First-principles data

Cl8K2SnTi (space group P2/m) / r²SCAN+rVV10 / volume: 29 Å³ per atom